S substituting for Ir at the Σ3 (112)[1-10] symmetric tilt grain boundary in IrAl with the CsCl structure, most stable site, one solute atom per 0.88 nm²
functional: r2SCAN
nearest Al neighbor distance of the S solute: 2.30 angstrom
nearest Ir neighbor distance of the S solute: 2.32 angstrom
QTAIM charge of the S solute: -1.38 e
V_Vor(S solute): 14.2 Å3

substitutional S on the Cu sublattice at the (211) twin boundary in θ-CuAl2, most stable site, one solute atom per 0.74 nm²
functional: r2SCAN
nearest Al neighbor distance of the S solute: 2.32 angstrom
V_Vor(S solute): 15.8 Å3